Simulation summary

formula, space group, system, functional, remark, result
TaMoAsBi, Imm2, -, DFT (LDA), -, density of states within about 0.2 eV of the Fermi energy 0.739 states/eV per atom; mean carrier speed at the Fermi energy 3.530 10⁵ m/s
Zr6AlSnC2, Fm-3m, on the lattice of Ti6AlSnC2, HISS, -, density of states within about 0.2 eV of the Fermi energy 0.288 states/eV per atom
TaSnSSe3, P3m1, -, BEEF-vdW, -, density of states within about 0.2 eV of the Fermi energy 0.380 states/eV per atom
SrPdAgAsSb, P4/nmm, on the lattice of SrPdCuAsSb, r2SCAN+SOC, -, density of states within about 0.2 eV of the Fermi energy 0.343 states/eV per atom
MgPb2ZnTe4, P3m1, on the lattice of MgHg2ZnTe4, DFT (LDA), -, density of states within about 0.2 eV of the Fermi energy 0.066 states/eV per atom
Ag4Au5Zn, P2/m, "+1% uniaxial strain along [100], other dimensions held", DFT-HSE06, -, density of states within about 0.2 eV of the Fermi energy 0.250 states/eV per atom; strain energy per atom 1.802 meV per atom; uniaxial stress (tension positive) 1.514 GPa
Au2PbSb, P4/mmm, on the lattice of Au2SnSb, optB88-vdW, -, density of states within about 0.2 eV of the Fermi energy 0.447 states/eV per atom; mean carrier speed at the Fermi energy 10.96 10⁵ m/s
Ba2IrO4, I4/mmm, +2% biaxial strain in the (001) plane, MN15-L, -, density of states within about 0.2 eV of the Fermi energy 0.545 states/eV per atom
UFe5Si3, P4/mmm, -, WC, doubtful, density of states within about 0.2 eV of the Fermi energy 0.910 states/eV per atom; spin polarisation of the electronic states near the Fermi level -37.28 %; largest local magnetic moment (spin contribution) 2.267 μB
BaCrS2, P4/nmm, +3% biaxial strain in the (001) plane, r2SCAN+SOC, -, density of states within about 0.2 eV of the Fermi energy 0.162 states/eV per atom; largest local magnetic moment (spin contribution) 3.657 μB; maximum magnitude of the site-projected orbital moment 0.021 μB
rhombohedral bismuth, R-3m, -1% biaxial strain in the (10-10) plane, DFT-PBEsol, -, density of states within about 0.2 eV of the Fermi energy 0.100 states/eV per atom; strain energy per atom 1.553 meV per atom; ⟨σ_∥⟩ (tension positive) -0.640 GPa
HfZrTaSe6, Cm, on the lattice of HfZrTaS6, DFT-r2SCAN, -, density of states within about 0.2 eV of the Fermi energy 0.281 states/eV per atom
Ti2NbGe2, P4/mbm, -, HLE17, -, density of states within about 0.2 eV of the Fermi energy 0.619 states/eV per atom
ordered Ta0.25Nb0.75B, Pm-3m, -0.8% uniaxial strain along [110], DFT-r2SCAN, -, density of states within about 0.2 eV of the Fermi energy 0.209 states/eV per atom; strain energy per atom 0.857 meV per atom; uniaxial stress (tension positive) -2.878 GPa
diamond cubic tin, -, +3% shear strain between [001] and [110], rev-vdW-DF2, -, density of states within about 0.2 eV of the Fermi energy 0.094 states/eV per atom; strain energy per atom 1.998 meV per atom; shearing stress 0.640 GPa
AcRuCoO6, P312, "-3% biaxial strain in the (10-10) plane, other dimensions held", DFT-PBEsol, -, density of states within about 0.2 eV of the Fermi energy 0.520 states/eV per atom; spin polarisation of the electronic states near the Fermi level 40.78 %; largest local magnetic moment (spin contribution) 1.136 μB; strain energy per atom 24.37 meV per atom; ⟨σ_∥⟩ (tension positive) -10.16 GPa
Zr4SnC2Sb, P-6m2, at 3 GPa, MS-B86bl, -, density of states within about 0.2 eV of the Fermi energy 0.450 states/eV per atom
Hf3S5Te, P3m1, +4.5% shear strain between [11-20] and [0001], r2SCAN+rVV10, -, density of states within about 0.2 eV of the Fermi energy 0.188 states/eV per atom
Fe5Pb, P4/mmm, -, LDA (VWN), -, density of states within about 0.2 eV of the Fermi energy 0.969 states/eV per atom; spin polarisation of the electronic states near the Fermi level -38.43 %; largest local magnetic moment (spin contribution) 2.606 μB
PdCoAuIn, Pmmm, -, DFT-PBEsol, -, density of states within about 0.2 eV of the Fermi energy 1.036 states/eV per atom; mean carrier speed at the Fermi energy 1.874 10⁵ m/s; spin polarisation of the electronic states near the Fermi level -78.50 %; VRH shear modulus G 54.63 GPa; E_Hill 147.5 GPa; largest local magnetic moment (spin contribution) 1.163 μB
Ca2MgNi4Al3, P-4m2, on the lattice of Ca2MgPt4Al3, DFT (LDA), -, density of states within about 0.2 eV of the Fermi energy 0.633 states/eV per atom
ZrTa2C, Cmmm, -, DFT-HSE06, -, density of states within about 0.2 eV of the Fermi energy 0.445 states/eV per atom; mean carrier speed at the Fermi energy 4.747 10⁵ m/s
Mn4Co2GaSi, P-4m2, +1.2% biaxial strain in the (001) plane, DFT-PBEsol, doubtful, density of states within about 0.2 eV of the Fermi energy 0.558 states/eV per atom; spin polarisation of the electronic states near the Fermi level 91.73 %; largest local magnetic moment (spin contribution) 2.630 μB; strain energy per atom 2.720 meV per atom; ⟨σ_∥⟩ (tension positive) 3.291 GPa
Co2CrS4, I-42m, -, rev-vdW-DF2, -, density of states within about 0.2 eV of the Fermi energy 0.805 states/eV per atom; spin polarisation of the electronic states near the Fermi level 32.16 %; largest local magnetic moment (spin contribution) 0.638 μB